Simulation summary

crystal; system; functional; remark; result
bilayer MoS2 (0° twist, sliding from AbA BcB to AbA CaC); at +2% biaxial strain, sites lettered from the bottom, anions in capitals; rev-vdW-DF2; "not checked against measurements; sensitive to the choice of valence shells"; "interlayer binding energy 22.25 meV/Å²; sliding barrier 17.55 meV per unit cell; sliding barrier per area 1.947 meV/Å²; peak interlayer shear stress 530 MPa"
a 4-layer stack of InSe in AbbA CaaC AccA CbbC stacking; sites lettered from the bottom, anions in capitals; r2SCAN+rVV10; not checked against measurements; "interlayer binding energy (per interface) 14.86 meV/Å²; electrostatic potential step (vacuum above minus below) 0.0 mV; out-of-plane 2D polarization (positive upward) 0.000 pC/m"
5-layer stack of WSe2 in AbA BcB CaC BcB AbA stacking; sites lettered from the bottom, anions in capitals; r2SCAN+rVV10; not checked against measurements; interlayer binding energy (per interface) 21.88 meV/Å²
3-layer stack of MoSi2N4 in AbBcBbA BaAcAaB AbBcBbA stacking; sites lettered from the bottom, anions in capitals; DFT (LDA); "not checked against measurements; the LDA lacks long-range dispersion"; interlayer binding energy (per interface) 11.93 meV/Å²
bilayer of α-In2Se3-type Ga2Se3 (fourfold side down) sliding from AbBcA BaAcB to AbBcA CbBaC stacking; sites lettered from the bottom, anions in capitals; optB86b-vdW; "not checked against measurements; rough, as the gap is nearly or fully closed; sensitive to the choice of valence shells"; "interlayer binding energy (in AbBcA BaAcB stacking) 19.80 meV/Å²; peak interlayer shear stress (out of AbBcA BaAcB stacking) 301 MPa"
vdW trilayer of WS2 (AbA, bottom), MoS2 (CaC, middle) and WS2 (AbA, top); sites lettered from the bottom, anions in capitals, strained to a common lattice; DFT (LDA); "not checked against measurements; the LDA lacks long-range dispersion"; interlayer binding energy (per interface) 12.36 meV/Å²
5-layer stack of WS2 in AbA BcB CbC AcA CbC stacking; sites lettered from the bottom, anions in capitals; DFT (LDA); "not checked against measurements; the LDA lacks long-range dispersion"; interlayer binding energy (per interface) 12.24 meV/Å²
4-layer stack of BN in Ab Bc Ca Bc stacking; sites lettered from the bottom, anions in capitals; r2SCAN+rVV10; not checked against measurements; interlayer binding energy (per interface) 21.24 meV/Å²
monolayer of BN atop a polar In2Te3 monolayer isostructural with α-In2Se3; √3×√3 on 1×1 cells, rotated by 30°, the polar layer strained to fit, the polar layer's dipole away from BN, which lies on its sixfold side; rev-vdW-DF2; not checked against measurements; "interlayer binding energy 14.18 meV/Å²; interlayer spacing between the facing atomic planes 3.560 Å; electrostatic potential step (vacuum above minus below) -0.612 V"
bilayer α-In2Se3 (tetrahedral sides facing each other) sliding from AcBbA BcCaB to AcBbA CaAbC stacking; at +1% biaxial strain, sites lettered from the bottom, anions in capitals; DFT (LDA); "not checked against measurements; a layer's own planes slip at some shifts, so it may keep its form only by symmetry; the LDA lacks long-range dispersion"; interlayer binding energy 10.32 meV/Å²
monolayer of BN atop a polar Ga2Se3 monolayer isostructural with α-In2Se3; √7×√7 on √3×√3 cells, rotated by 11°, the polar layer strained to fit, the polar layer's dipole towards BN, which lies on its fourfold side; r2SCAN+rVV10; not checked against measurements; "interlayer binding energy 14.34 meV/Å²; interlayer spacing between the facing atomic planes 3.490 Å; electrostatic potential step (vacuum above minus below) 1.372 V; electron transfer from the polar layer to BN -4.91 ×10¹² cm⁻²"
parallel bilayer of boron phosphide on MoS2 sliding from AbA Bc to AbA Ca stacking; sites lettered from the bottom, anions in capitals, strained to a common lattice; rev-vdW-DF2; "not checked against measurements; sensitive to the choice of valence shells"; interlayer binding energy (in AbA Bc stacking) 22.88 meV/Å²
4-layer stack of H-MoTe2 in AbA CaC AcA CbC stacking; sites lettered from the bottom, anions in capitals; r2SCAN+rVV10; not checked against measurements; "interlayer binding energy (per interface) 21.95 meV/Å²; electrostatic potential step (vacuum above minus below) 0.0 mV; out-of-plane 2D polarization (positive upward) 0.000 pC/m"
bilayer of MoSSe (Se-Mo-S from the bottom) on WSe2 sliding from AbA BcB to AbA CaC stacking; sites lettered from the bottom, anions in capitals, strained to a common lattice; rev-vdW-DF2; "not checked against measurements; sensitive to the choice of valence shells"; "interlayer binding energy (in AbA BcB stacking) 22.30 meV/Å²; sliding barrier (out of AbA BcB stacking) 16.03 meV per unit cell; sliding barrier per area (out of AbA BcB stacking) 1.739 meV/Å²; sliding barrier (out of AbA CaC stacking) 15.60 meV per unit cell; peak interlayer shear stress (out of AbA BcB stacking) 466 MPa"
antiparallel bilayer ZrSe2 sliding from AbC AcB to AbC BaC stacking; at -2% biaxial strain, sites lettered from the bottom, anions in capitals; DFT (LDA); "not checked against measurements; rough, as the gap is nearly or fully closed; the LDA lacks long-range dispersion"; interlayer binding energy 13.40 meV/Å²
MoS2 monolayer on a polar α-In2Se3 monolayer; √7×√7 on 2×2 cells, rotated by 19°, the polar layer strained to fit, the polar layer's dipole towards MoS2, which lies on its fourfold side; rev-vdW-DF2; not checked against measurements; "interlayer binding energy 14.81 meV/Å²; interlayer spacing between the facing atomic planes 3.290 Å; electrostatic potential step (vacuum above minus below) 1.047 V"
monolayer of SnSe2 atop a polar Ga2Se3 monolayer isostructural with α-In2Se3; 1×1 on 1×1 cells, the polar layer strained to fit, the polar layer's dipole away from SnSe2, which lies on its sixfold side; rev-vdW-DF2; not checked against measurements; "interlayer binding energy 18.61 meV/Å²; interlayer spacing between the facing atomic planes 2.940 Å"
a bilayer of α-In2Se3-type Ga2S3 (fourfold side up) on α-In2Se3-type Ga2S3 (fourfold side down) sliding from AbBcA BaCcB to AbBcA CbAaC stacking; sites lettered from the bottom, anions in capitals; optB86b-vdW; "not checked against measurements; sensitive to the choice of valence shells"; "interlayer binding energy 20.20 meV/Å²; peak interlayer shear stress 337 MPa"
antiparallel bilayer SnSe2 sliding from AbC AcB to AbC BaC stacking; sites lettered from the bottom, anions in capitals; DFT (LDA); "not checked against measurements; the LDA lacks long-range dispersion"; interlayer binding energy 13.88 meV/Å²
monolayer WSe2 on a polar monolayer of α-In2Se3-type Ga2Se3; 2×2 on √3×√3 cells, rotated by 30°, the polar layer strained to fit, the polar layer's dipole towards WSe2, which lies on its fourfold side; r2SCAN+rVV10; not checked against measurements; "interlayer binding energy 14.84 meV/Å²; interlayer spacing between the facing atomic planes 3.560 Å; electron transfer from the polar layer to WSe2 0.68 ×10¹² cm⁻²"
antiparallel bilayer HfSe2 sliding from AbC AcB to AbC BaC stacking; at +2% biaxial strain, sites lettered from the bottom, anions in capitals; optB86b-vdW; "not checked against measurements; sensitive to the choice of valence shells"; "interlayer binding energy 20.29 meV/Å²; sliding barrier 13.61 meV per unit cell; sliding barrier per area 1.086 meV/Å²; peak interlayer shear stress 250 MPa"
an antiparallel bilayer of GaS on H-MoTe2 sliding from AbA BaaB to AbA CbbC stacking; sites lettered from the bottom, anions in capitals, strained to a common lattice; DFT (LDA); "not checked against measurements; the LDA lacks long-range dispersion"; interlayer binding energy (in AbA BaaB stacking) 10.86 meV/Å²
antiparallel bilayer of WSi2N4 on MoSi2N4 sliding from AbBcBbA BaAcAaB to AbBcBbA CbBaBbC stacking; sites lettered from the bottom, anions in capitals, strained to a common lattice; optB86b-vdW; "not checked against measurements; sensitive to the choice of valence shells"; "interlayer binding energy (in AbBcBbA BaAcAaB stacking) 29.56 meV/Å²; sliding barrier (out of AbBcBbA BaAcAaB stacking) 39.03 meV per unit cell; sliding barrier per area (out of AbBcBbA BaAcAaB stacking) 5.338 meV/Å²; sliding barrier (out of AbBcBbA CbBaBbC stacking) 0.63 meV per unit cell; peak interlayer shear stress (out of AbBcBbA BaAcAaB stacking) 1110 MPa"
bilayer of MoSSe (S-Mo-Se from the bottom) on MoSe2 sliding from AbA BaB to AbA CbC stacking; sites lettered from the bottom, anions in capitals, strained to a common lattice; rev-vdW-DF2; "not checked against measurements; sensitive to the choice of valence shells"; "interlayer binding energy (in AbA BaB stacking) 22.78 meV/Å²; sliding barrier (out of AbA BaB stacking) 23.39 meV per unit cell; sliding barrier per area (out of AbA BaB stacking) 2.543 meV/Å²; sliding barrier (out of AbA CbC stacking) 7.30 meV per unit cell; peak interlayer shear stress (out of AbA BaB stacking) 567 MPa"
monolayer of BN atop a polar Al2Se3 monolayer isostructural with α-In2Se3; √7×√7 on √3×√3 cells, rotated by 11°, the polar layer strained to fit, the polar layer's dipole away from BN, which lies on its sixfold side; r2SCAN+rVV10; not checked against measurements; "interlayer binding energy 14.36 meV/Å²; interlayer spacing between the facing atomic planes 3.490 Å; electrostatic potential step (vacuum above minus below) -1.769 V; electron transfer from the polar layer to BN -4.98 ×10¹² cm⁻²"
bilayer of MoSSe (S-Mo-Se from the bottom) sliding from AbA BaB to AbA CbC stacking; sites lettered from the bottom, anions in capitals; optB86b-vdW; "not checked against measurements; sensitive to the choice of valence shells"; "interlayer binding energy (in AbA BaB stacking) 25.34 meV/Å²; sliding barrier (out of AbA BaB stacking) 23.85 meV per unit cell; sliding barrier per area (out of AbA BaB stacking) 2.647 meV/Å²; sliding barrier (out of AbA CbC stacking) 5.25 meV per unit cell; peak interlayer shear stress (out of AbA BaB stacking) 582 MPa"
monolayer SnS2 on a polar monolayer of α-In2Se3-type Ga2S3; 1×1 on 1×1 cells, the polar layer strained to fit, the polar layer's dipole towards SnS2, which lies on its fourfold side; rev-vdW-DF2; not checked against measurements; "interlayer binding energy 16.46 meV/Å²; interlayer spacing between the facing atomic planes 3.000 Å; electrostatic potential step (vacuum above minus below) 1.263 V"
MoS2/CuBiP2S6 heterostructure (monolayer on polar monolayer); 2×2 on 1×1 cells, the polar layer strained to fit, the polar layer's dipole towards MoS2, which lies on its side with the Cu; r2SCAN+rVV10; not checked against measurements; "interlayer binding energy 17.23 meV/Å²; interlayer spacing between the facing atomic planes 3.270 Å; electrostatic potential step (vacuum above minus below) 0.216 V; electron transfer from the polar layer to MoS2 2.23 ×10¹² cm⁻²"